Simulation summary

Crystal, Case, Theory, Remark, Result
"F-43m GaSb(100) on P-4m2 CdZnTe2(001) [zincblende (100)], fit 4", -, r²SCAN+rVV10 with dielectric-dependent hybrid r²SCAN band edges, not checked against measurements, valence band lineup (film measured from the substrate) 0.61 eV; conduction band lineup (film measured from the substrate) -0.63 eV
AlGaAs2 channel with an amorphous Zr0.1Sn0.9O2 dielectric, -, r²SCAN, a learned potential made the glass; this method failed its lab check, dielectric film density 5.885 g/cc; relative permittivity of the insulating film at optical frequencies 3.958
BeO (11−20)–K (110) interface, -, r²SCAN+rVV10, this method failed a lab check: a work of adhesion's change between two substrates, "work of separation 0.18 J/m^2; effective work of adhesion min(W_sep, 2γ_metal) 0.18 J/m^2; contact angle θ 69 deg"
P-4m2 AlInAs2(001) [zincblende (100)] on P4/nmm LaSF(001), -, r²SCAN+rVV10 with HSE06 band edges, -, valence band lineup (film measured from the substrate) 2.24 eV; conduction band lineup (film measured from the substrate) 1.28 eV
Ti2AlC on Ga2AsSb(110), -, r²SCAN, -, interfacial energy σ -0.17 J/m^2
LiCl (001)–Co (0001) interface, -, r²SCAN+rVV10 with HSE06 band edges, -, n-type SBH 3.75 eV
MoSe2 monolayer channel with an amorphous Si0.6Al0.4O1.8 dielectric, -, r²SCAN with hybrid band edges, a learned potential made the glass; this method failed its lab check, CBO (insulator relative to the semiconductor) 2.117 eV; VBO (hole barrier) 4.793 eV
"MgSiAs2 (001) covered by MgGeAs2 (001), coincidence cell 2", -, r²SCAN+rVV10 with dielectric-dependent hybrid r²SCAN band edges, not checked against measurements, valence band lineup (film measured from the substrate) 0.20 eV; conduction band lineup (film measured from the substrate) -0.09 eV
NbO2 (100) grown on Sc2O2S (0001), -, r²SCAN+rVV10, -, work of separation 0.91 J/m^2; shortest nearest-neighbor distance across the interface 1.99 Å; interface dipole 0.15 eV
Hf2Ga on Si(001), -, r²SCAN with HSE06 band edges, this method failed its lab check, n-type SBH 0.24 eV; p-type SBH 0.88 eV
PbWO4 (101)–Co (0001) interface, -, r²SCAN+rVV10, -, metal–substrate distance 2.13 Å
Fm-3m K2Se(111) on P21/m HfSe3(001), -, r²SCAN+rVV10, -, work of separation 0.25 J/m^2; shortest nearest-neighbor distance across the interface 3.38 Å; interface dipole -1.51 eV
P63/mmc Pm(0001) on P63/mmc InGaO3(0001), -, r²SCAN+rVV10, -, shortest nearest-neighbor distance across the interface 2.24 Å; interface dipole -0.99 eV
HfS2 (0001) grown on cubic HfO2 (111), -, r²SCAN+rVV10, -, work of separation 0.44 J/m^2; shortest nearest-neighbor distance across the interface 3.27 Å; interface dipole -0.59 eV
substitutional Ga on Ge or Si sites at the Si/Si0.75Ge0.25(001) heterointerface, 1.66·10¹⁴ at./cm², HSE, the alloy is an ordered stand-in, "substitutional impurity energy on the silicon site in the bulk region of Si0.75Ge0.25, referenced to the principal interface site -0.01 eV; relative energy (substituting for Si in atomic layer 3 of Si0.75Ge0.25, vs. main interface site) 0.00 eV; ΔE (substituting for Si in Si0.75Ge0.25 atomic layer 2, relative to the main interface site) 0.01 eV; energy on the substitutional site in the interior of Si relative to the main interface site 0.15 eV"
BeSe (100) covered by Cu3VSe4 (100), -, r²SCAN+rVV10 with HSE06 band edges, -, valence band lineup (film measured from the substrate) -0.29 eV; conduction band lineup (film measured from the substrate) -1.93 eV
"Si (110) grown on AlInP2 (100) [zincblende (110)], coincidence cell 3", -, r²SCAN+rVV10, -, work of separation 2.52 J/m^2; distance between the closest film and substrate atoms 2.29 Å; interface dipole 0.32 eV
Y_Ti at the Ti5Si3(10-11)/Si(001) interface, 1.69·10¹⁴ at./cm², r²SCAN, an idealized interface; this method failed its lab check, ΔΦBn (doped − undoped) -0.05 eV
P212121 BaGeO3(001) on I-42d CuGaTe2(110), -, r²SCAN+rVV10, -, work of separation 0.37 J/m^2; shortest nearest-neighbor distance across the interface 1.93 Å; interface dipole -1.60 eV
tellurium impurity on the Si site at the C49 TiSi2(010)/Si(001) interface, 1.69·10¹⁴ at./cm², HSE, the contact is strongly strained; a lone dopant may differ; an idealized interface; the same calculation in r2SCAN failed its lab check, "energy on the substitutional site in the interior of Si relative to the main interface site 2.67 eV; substitutional impurity energy in the third atomic plane of silicon, referenced to the principal interface site 1.74 eV; relative energy of the impurity substituting for Si in the first C49-TiSi2 atomic layer, referenced to the main interface site 0.00 eV; impurity energy on the silicon sublattice deep inside C49-TiSi2, measured from the main interface site 3.44 eV"
monoclinic Al2O3 (100) grown on AgGaS2 (101), -, r²SCAN+rVV10, -, work of separation 0.45 J/m^2; shortest nearest-neighbor distance across the interface 1.98 Å; interface dipole -1.35 eV
Cr3C2 (001) contact on Ba4Sb2O (101), -, r²SCAN+rVV10 with HSE06 band edges, this method failed a lab check: a barrier's change between two metals on one substrate, n-type SBH 0.05 eV; p-type SBH 0.91 eV
c-BN (001)–ZrRh3 interface, -, r²SCAN with HSE06 band edges, this method failed its lab check, n-type SBH 3.68 eV; p-type SBH 2.10 eV
"crystalline MoTiN2 electrode on amorphous Al2O3, with 2 O/nm² at the interface", -, r²SCAN with HSE06 band edges, a learned potential made the glass; doubtful, p-type SBH 3.80 eV
WSi2 (001) grown on V3S (110), -, r²SCAN+rVV10, -, work of separation 3.86 J/m^2; shortest nearest-neighbor distance across the interface 2.39 Å; ΔΦ (film relative to the substrate) 1.08 eV
"Si (100)–α-FeSi2 interface, with interfacial Bi", -, r²SCAN with HSE06 band edges, this method failed its lab check, n-type SBH 0.63 eV; p-type SBH 0.49 eV
Pm-3m CsCl(110) on I4mm BaSrTi2O6(100) [perovskite (110)], -, r²SCAN+rVV10 with HSE06 band edges, -, valence band lineup (film measured from the substrate) -0.45 eV; conduction band lineup (film measured from the substrate) 2.83 eV
KNbO3/CaZr0.75Ti0.25O3 on YScO3(001), -, a dielectric-dependent hybrid with spin–orbit coupling, this method failed a lab check: barrier for electrons, conduction band lineup (second layer measured from the first layer) 1.703 eV
RhSi (110) grown on AlGaAs2 (112) [zincblende (110)], -, r²SCAN+rVV10, this method failed a lab check: work of separation, work of separation 1.31 J/m^2
LaGaO3 (120)–Pd (111) interface, -, r²SCAN+rVV10 with HSE06 band edges, -, n-type SBH 2.98 eV
I4/mcm CsN3(110) on Pn-3m SiC2N4(111), -, r²SCAN+rVV10 with HSE06 band edges, -, valence band lineup (film measured from the substrate) 0.15 eV; conduction band lineup (film measured from the substrate) -0.01 eV
Fm-3m TbAs(100) on P21/m ZrS3(001), -, r²SCAN+rVV10, this method failed a lab check: work of separation, work of separation 0.46 J/m^2